Relaxed structures from a DFT study of interstitial O near the interface of Al2O3 on Al0.25Ga0.75N(0001)

They can include metastable forms and reference structures, such as a clean host or a free molecule. Learned potentials proposed many of the starting structures, and made any amorphous part.

A periodic cell (Al142Ga112H8N150O159), relaxed in HSE06:
571
Lattice="11.037 11.47 0 -11.92 11.47 0 -0.3357 -0.4538 23.5157" pbc="T T T"
N 0.765 10.071 0
N -8.433 12.356 0.02
N -6.346 14.645 0.046
N 5.135 14.666 0.009
N 2.526 3.997 0.12
N -0.532 4.794 0.118
N -3.64 5.498 0.069
N 2.087 15.489 0.083
N -0.973 16.263 0.115
N -4.08 16.962 0.071
N 0.356 21.563 0.067
N 0.352 1.683 0.206
N 4.712 6.282 0.201
N -4.563 8.595 0.188
N 6.921 8.588 0.181
N 3.965 9.301 0.192
N -0.106 13.148 0.164
N -3.2 13.866 0.156
N 8.277 13.869 0.153
N 4.266 17.764 0.204
N 1.732 7.079 0.277
N -1.447 7.842 0.321
N -7.536 9.331 0.257
N -2.367 10.918 0.324
N 9.112 10.921 0.328
N -5.388 11.633 0.324
N 6.103 11.623 0.281
N 1.29 18.557 0.283
N -1.882 19.313 0.329
Ga 2.546 10.556 0.62
Al 4.76 12.935 0.648
Ga 1.711 13.673 0.635
Al -6.75 12.927 0.731
Ga -9.741 13.649 0.727
Ga -4.576 15.186 0.689
Ga 6.905 15.193 0.682
Ga -1.007 3.006 0.754
Ga 1.219 5.253 0.805
Ga -1.912 6.001 0.808
Ga -4.944 6.766 0.781
Al 3.487 7.566 0.836
Ga 0.347 8.347 0.844
Al 5.657 9.832 0.842
Ga -8.917 10.625 0.762
Ga -0.522 11.334 0.793
Ga -1.45 14.475 0.752
Ga -7.603 15.93 0.768
Ga 3.873 15.937 0.754
Ga 0.776 16.73 0.796
Ga -2.352 17.469 0.809
Ga -5.384 18.231 0.78
Al 3.042 19.047 0.849
Ga -0.968 22.81 0.81
Ga -2.816 9.093 0.899
Ga 8.661 9.092 0.898
Al -5.818 9.837 0.864
Al -3.639 12.186 0.883
Al 7.838 12.187 0.879
Ga -0.091 19.825 0.855
N 2.516 10.567 2.528
N 4.746 12.876 2.588
N 1.696 13.661 2.612
N -0.973 2.969 2.708
N 4.311 4.487 2.728
N -4.963 6.801 2.737
N 6.516 6.801 2.736
N 3.395 7.551 2.725
N 5.64 9.897 2.736
N -8.934 10.669 2.724
N -0.522 11.371 2.742
N -6.753 12.863 2.676
N -9.773 13.638 2.703
N -1.401 14.436 2.707
N -4.525 15.196 2.69
N 6.945 15.197 2.684
N 3.867 15.959 2.719
N 2.952 19.032 2.736
N 1.233 5.298 2.758
N -1.875 6.012 2.763
N 0.382 8.3 2.787
N -2.757 9.092 2.816
N 8.712 9.091 2.816
N -5.824 9.892 2.751
N 10.938 11.372 2.753
N -3.678 12.151 2.762
N 7.784 12.152 2.759
N 0.795 16.774 2.753
N -2.313 17.483 2.765
N -0.057 19.78 2.796
Al 2.983 12.343 2.918
Ga 2.545 3.975 3.345
Ga -7.616 9.368 3.348
Ga 3.841 9.37 3.331
Al -5.419 11.653 3.339
Al 6.037 11.658 3.329
Al -8.482 12.401 3.337
Ga -0.058 13.165 3.347
Ga -6.285 14.663 3.32
Ga 5.185 14.66 3.308
Ga 2.103 15.44 3.331
Ga 0.358 1.699 3.354
Ga -0.536 4.747 3.38
Ga -3.654 5.504 3.354
Ga 4.745 6.282 3.35
Al 1.676 7.043 3.37
Ga -1.414 7.805 3.381
Ga -4.529 8.581 3.406
Ga 6.936 8.585 3.402
Ga 0.823 10.112 3.386
Ga -2.309 10.891 3.391
Ga 9.151 10.89 3.39
Ga -3.185 13.945 3.351
Ga 8.282 13.946 3.351
Ga -0.973 16.217 3.378
Ga -4.095 16.975 3.357
Ga 4.305 17.753 3.352
Al 1.234 18.517 3.372
Ga -1.861 19.278 3.382
Ga 0.36 21.588 3.398
O 2.788 11.823 4.566
N -5.398 11.651 5.24
N 6.059 11.666 5.241
N 0.308 1.724 5.313
N -2.701 2.478 5.314
N 2.541 3.975 5.298
N -0.555 4.707 5.341
N -3.666 5.555 5.309
N -6.687 6.318 5.311
N 4.792 6.309 5.309
N 1.661 7.031 5.273
N -1.449 7.837 5.333
N -7.641 9.391 5.3
N 3.831 9.372 5.3
N -10.659 10.133 5.344
N 0.814 10.108 5.349
N -2.299 10.845 5.346
N 9.165 10.841 5.345
N -8.517 12.369 5.255
N -0.114 13.202 5.316
N -3.138 13.948 5.312
N -6.276 14.683 5.279
N 5.216 14.706 5.274
N 2.091 15.477 5.292
N -0.995 16.181 5.342
N -4.113 17.018 5.312
N 1.218 18.522 5.272
N -1.892 19.312 5.334
N -4.491 8.567 5.357
N 6.977 8.571 5.356
N 2.993 12.513 5.809
Ga 2.094 2.193 5.944
Al -0.978 2.959 5.946
Ga -4.054 3.753 5.918
Ga 4.318 4.504 5.889
Ga 1.22 5.253 5.948
Ga -1.874 6.03 5.921
Al -4.95 6.812 5.909
Al 6.524 6.81 5.907
Ga -8.052 7.587 5.915
Ga 3.427 7.575 5.917
Ga 0.34 8.321 5.941
Al -2.742 9.09 5.929
Al 8.725 9.088 5.93
Ga -5.848 9.872 5.912
Ga 5.613 9.874 5.917
Al -8.931 10.635 5.923
Ga -3.632 12.151 5.923
Ga 7.842 12.151 5.925
Ga -6.745 12.899 5.898
Al -1.422 14.431 5.946
Ga -4.508 15.206 5.915
Ga 3.874 15.982 5.897
Ga -2.321 17.499 5.921
Ga -0.102 19.807 5.936
Ga -0.095 -0.077 5.961
Al 2.539 10.606 5.968
Ga -0.519 11.388 5.967
Ga 4.838 12.962 6.015
Ga 0.773 16.752 5.95
Ga 1.58 13.777 6.068
N 4.27 4.493 7.831
N -4.946 6.811 7.799
N 6.532 6.809 7.797
N -2.724 9.102 7.827
N 8.75 9.102 7.827
N -8.913 10.61 7.824
N 3.827 15.969 7.842
N -0.059 -0.048 7.919
N 2.057 2.228 7.922
N -0.982 2.907 7.858
N -4.04 3.71 7.873
N 1.25 5.225 7.926
N -1.861 6.013 7.864
N -8.047 7.627 7.869
N 3.434 7.614 7.874
N 0.343 8.308 7.893
N -5.893 9.88 7.861
N 5.581 9.883 7.871
N 2.554 10.566 7.882
N -0.494 11.424 7.93
N -3.634 12.179 7.884
N 7.844 12.177 7.887
N -6.76 12.916 7.851
N 4.754 12.937 7.948
N -1.423 14.378 7.861
N -4.483 15.173 7.869
N 0.811 16.708 7.931
N -2.301 17.485 7.864
N -0.096 19.792 7.886
N 1.592 13.735 8.02
Ga -6.72 6.306 8.418
Ga 4.759 6.294 8.415
Ga -4.516 8.623 8.437
Ga 6.958 8.621 8.438
Ga -6.293 14.706 8.437
Al 0.329 1.692 8.541
Al -2.731 2.454 8.462
Al 2.572 3.97 8.477
Ga -0.571 4.72 8.504
Ga -3.635 5.53 8.47
Ga 1.679 7.051 8.51
Ga -1.423 7.793 8.507
Al -7.621 9.383 8.467
Al 3.858 9.365 8.493
Ga -10.67 10.1 8.535
Ga -2.282 10.889 8.501
Ga 9.196 10.888 8.5
Ga -5.418 11.665 8.499
Ga 6.074 11.656 8.542
Ga -8.524 12.394 8.507
Ga 2.95 12.38 8.51
Al -3.173 13.923 8.459
Ga 5.194 14.732 8.483
Al 2.133 15.466 8.524
Ga -1.012 16.192 8.507
Ga -4.079 16.996 8.466
Ga 1.236 18.534 8.511
Ga -1.864 19.267 8.504
Ga 0.801 10.083 8.56
Al -0.126 13.162 8.581
N -2.701 2.476 10.345
N -6.707 6.286 10.34
N 4.772 6.277 10.336
N -3.142 13.944 10.343
N 2.653 3.981 10.39
N -3.665 5.543 10.419
N -4.538 8.704 10.372
N 6.941 8.698 10.375
N -7.623 9.419 10.364
N 3.862 9.409 10.388
N -2.263 10.886 10.449
N 9.218 10.885 10.447
N -6.315 14.741 10.374
N 5.167 14.757 10.41
N 2.217 15.469 10.425
N -4.107 17.009 10.415
N 0.304 1.685 10.494
N -0.602 4.701 10.476
N 1.695 7.028 10.486
N -1.417 7.762 10.455
N -10.627 10.048 10.501
N 0.845 10.042 10.523
N -5.457 11.679 10.461
N 6.032 11.674 10.5
N -8.551 12.364 10.477
N 2.928 12.363 10.492
N -0.145 13.152 10.523
N -1.043 16.172 10.479
N 1.253 18.506 10.485
N -1.856 19.232 10.452
Ga -4.066 3.725 10.932
Ga 1.235 5.2 10.891
Ga -4.515 15.189 10.916
Ga 0.79 16.68 10.905
Al -1.019 2.936 11.042
Al 4.385 4.561 10.985
Ga -4.972 6.874 10.96
Ga 6.505 6.867 10.96
Ga -7.982 7.604 10.974
Ga 3.497 7.593 10.979
Ga -2.73 9.11 11.001
Ga 8.749 9.109 10.999
Al -5.883 9.912 10.986
Al 5.6 9.904 11.006
Ga -6.795 12.985 11.024
Ga 4.683 12.988 11.034
Al 3.946 16.046 11.011
Ga 2.086 2.232 11.063
Al -8.924 10.605 11.107
Al 2.555 10.601 11.118
Ga -3.637 12.162 11.055
Ga 7.853 12.164 11.069
Ga 1.646 13.704 11.071
Al -1.466 14.408 11.053
Ga -0.102 19.731 11.146
Ga -1.938 6.014 11.172
Ga 0.34 8.253 11.152
Ga -11.977 11.289 11.182
Ga -0.504 11.286 11.199
Ga -2.382 17.484 11.172
H -3.6 12.192 12.595
H 7.93 12.207 12.606
O 1.157 4.989 12.722
O 6.606 7.347 12.725
O -4.872 7.356 12.724
O -6.145 9.912 12.726
O 5.339 9.9 12.744
O -4.583 14.839 12.749
O 0.706 16.464 12.731
O -7.597 7.486 12.776
O 3.882 7.472 12.78
O -2.402 8.961 12.823
O -7.179 13.49 12.844
O 6.9 14.838 12.762
O -7.183 16.227 12.752
O 4.303 16.242 12.772
O -2.846 20.43 12.822
O -1.069 2.977 12.869
O -8.887 10.789 12.904
O 2.594 10.784 12.917
O 4.299 13.497 12.855
O -1.517 14.453 12.877
O 1.88 2.427 12.988
O -2.473 6.114 13.006
O -0.242 10.73 13.004
O 1.437 13.9 12.998
O -2.913 17.584 13.007
O -0.205 19.347 13.05
O -0.68 22.197 12.989
O 0.238 7.872 13.053
Al -3.314 7.651 13.558
Al -6.226 14.851 13.625
Al 5.252 14.855 13.636
Al -3.756 19.118 13.558
Al 0.515 3.559 13.666
Al -6.149 8.3 13.694
Al 5.327 8.286 13.699
Al 0.072 15.029 13.671
Al -2.715 2.845 13.752
Al 3.997 6.032 13.801
Al 0.838 6.369 13.788
Al -7.314 10.739 13.831
Al 4.168 10.727 13.842
Al -3.166 14.32 13.754
Al 3.555 17.521 13.806
Al 0.391 17.846 13.793
Al -0.897 9.194 13.949
Al -1.341 20.665 13.944
Al -8.59 13.628 13.981
Al 2.887 13.629 13.99
Al -10.337 11.152 14.188
Al 1.144 11.152 14.197
O -0.366 5.356 14.598
O -3.222 12.747 14.623
O 8.255 12.75 14.633
O -0.809 16.834 14.607
O 2.413 6.164 14.652
O 1.969 17.645 14.653
Al -2.147 5.704 14.791
O -4.504 8.566 14.753
O 6.972 8.557 14.756
O -6.369 11.871 14.814
O 5.108 11.865 14.82
O -7.763 14.993 14.845
Al -2.589 17.176 14.797
O -6.369 6.79 14.917
O 5.111 6.772 14.915
O -7.23 9.311 14.864
O 4.246 9.297 14.873
O 3.712 14.993 14.855
O -1.882 7.6 14.988
O -8.812 12.152 14.988
O 2.664 12.155 15.002
O -2.327 19.072 14.991
O 0.445 0.798 15.066
O -2.45 3.955 15.052
O 0.752 9.644 15.126
O -1.994 10.193 15.12
O 9.484 10.194 15.115
O 0.007 12.268 15.074
O -5.218 14.378 15.079
O 6.254 14.378 15.092
O -2.893 15.426 15.054
O 0.31 21.118 15.124
Al -1.745 11.916 15.261
Al 9.732 11.914 15.265
O 0.843 3.35 15.399
Al -4.868 12.552 15.433
Al 6.608 12.552 15.438
O 0.398 14.823 15.404
O -3.954 5.851 15.531
O -4.394 17.319 15.536
Al -3.464 9.542 15.841
Al 8.015 9.538 15.838
Al -4.961 7.242 16.007
Al 6.516 7.236 16.009
Al -3.973 4.138 16.183
Al -4.415 15.606 16.183
Al -0.12 4.738 16.327
Al -0.562 16.212 16.332
Al 2.357 6.34 16.422
O -4.202 11.009 16.405
O 7.281 11.007 16.405
Al -7.399 12.22 16.352
Al 4.077 12.219 16.358
Al 1.916 17.817 16.423
Al 0.554 1.929 16.558
Al -7.447 9.029 16.552
Al 4.032 9.019 16.56
Al 0.109 13.401 16.56
Al -7.564 15.322 16.588
Al 3.916 15.323 16.594
O -8.961 8.099 16.73
O 2.515 8.091 16.738
O -1.16 1.28 16.785
O -1.731 5.69 16.821
Al 0.987 9.101 16.772
O -1.608 12.755 16.781
O -2.173 17.161 16.823
Al 0.55 20.578 16.773
O 0.741 6.136 16.869
Al -1.832 7.469 16.904
O 0.302 17.607 16.877
Al -2.274 18.941 16.912
O -3.489 8.171 16.977
O -5.763 12.802 17.031
O 5.715 12.796 17.038
O -3.931 19.644 16.982
O -8.1 13.728 17.133
O 3.38 13.73 17.144
O 5.312 7.937 17.223
O -6.164 7.953 17.221
O -5.986 15.876 17.231
O 5.493 15.887 17.232
O 3.27 5.104 17.288
O -0.673 8.771 17.302
O -7.527 10.659 17.295
O 3.957 10.652 17.298
O 2.828 16.579 17.291
O -1.111 20.244 17.302
O -0.204 3.41 17.553
O -0.646 14.882 17.557
O -2.984 3.701 17.667
O -3.427 15.173 17.668
Al 6.731 11.749 17.928
Al -4.754 11.753 17.927
Al -1.864 2.383 17.953
O -10.408 12.797 18
O 1.064 12.799 18.005
Al -2.309 13.854 17.954
O -9.915 9.804 18.362
O 1.568 9.802 18.355
Al -2.398 5.243 18.556
O -3.435 12.576 18.648
O 8.05 12.572 18.648
Al -2.841 16.714 18.56
Al -8.659 13.7 18.81
Al 2.828 13.706 18.822
O -1.755 7.118 18.864
Al -6.415 7.59 18.941
Al 5.073 7.572 18.946
O -2.194 18.583 18.864
Al -1.219 9.195 18.977
Al -1.636 20.682 18.975
O -5.585 10.71 19.086
O 5.908 10.697 19.082
Al -10.398 11.385 19.103
Al 1.07 11.379 19.093
Al -6.031 16.005 19.052
Al 5.448 16.025 19.05
O 2.103 3.588 19.217
Al 2.926 5.214 19.242
O -2.812 10.021 19.204
O 8.688 10.019 19.217
Al -7.402 10.57 19.211
Al 4.089 10.565 19.204
O -0.643 10.91 19.182
O 1.664 15.063 19.228
Al 2.486 16.697 19.237
O -1.073 22.395 19.186
Al 0.275 3.364 19.337
O 4.65 5.909 19.296
O -7.742 8.733 19.263
O 3.747 8.722 19.263
Al -0.17 14.83 19.336
O 4.207 17.397 19.293
O 1.682 6.557 19.353
O 1.24 18.035 19.355
O -0.925 2.064 19.484
O -0.838 4.843 19.493
Al 1.945 8.36 19.508
O -8.529 11.993 19.47
O 2.961 11.993 19.466
O -1.367 13.527 19.481
O -7.137 14.655 19.53
O 4.346 14.673 19.529
O -1.282 16.311 19.501
Al 1.498 19.837 19.528
O -3.949 5.121 19.573
Al -2.081 11.856 19.561
Al 9.404 11.862 19.567
O -4.394 16.583 19.576
Al -0.186 6.569 19.69
Al -4.383 9.61 19.728
Al 7.114 9.597 19.72
Al -0.628 18.042 19.692
O -4.994 8.018 19.81
O 6.503 8.006 19.799
O 0.117 8.425 19.947
O -0.326 19.898 19.958
O -10.34 11.122 21.022
O 1.14 11.116 20.998
O 0.541 3.531 21.219
O 3.042 5.033 21.172
O -7.504 10.53 21.192
O 3.987 10.523 21.169
O -5.214 13.461 21.227
O 6.269 13.478 21.216
O 0.095 14.995 21.214
O 2.604 16.522 21.162
O -9.437 8.587 21.348
O 2.047 8.585 21.322
O -2.639 11.992 21.288
O 8.84 11.994 21.292
O -8.521 13.668 21.431
O 2.957 13.673 21.408
Al -6.702 14.316 21.418
Al 4.782 14.336 21.407
O -6.13 16.135 21.422
O 5.346 16.16 21.415
O -2.551 3.767 21.478
Al -3.896 5.046 21.512
O -0.676 6.285 21.454
O -4.266 9.68 21.498
O 7.234 9.664 21.492
Al 2.742 11.841 21.509
O -2.993 15.229 21.478
Al -4.336 16.505 21.515
O -1.108 17.754 21.458
O -3.478 6.841 21.606
O 4.834 7.532 21.571
O -6.666 7.562 21.601
O -1.492 9.184 21.585
Al 0.454 9.502 21.583
Al -8.744 11.842 21.553
O -3.902 18.301 21.606
O -1.901 20.663 21.628
Al 0.028 20.988 21.632
Al -0.894 4.464 21.717
Al 6.628 7.979 21.75
Al 1.795 15.036 21.714
Al -1.337 15.932 21.711
Al 2.235 3.552 21.751
Al -4.867 7.994 21.757
Al 3.682 8.898 21.849
Al -3.598 13.501 21.775
Al 7.883 13.508 21.772
Al 4.468 5.797 21.851
Al -7.817 8.924 21.905
Al 4.021 17.288 21.853
Al -1.867 7.455 22.009
Al -2.748 10.389 22.02
Al 8.742 10.39 22.024
Al -2.295 18.924 22.017
H 0.011 1.207 22.702
H -0.488 12.665 22.661
H 1.364 6.647 22.774
H 5.823 11.123 22.775
H -5.694 11.159 22.816
H 0.924 18.131 22.78
N 2.711 11.898 23.507
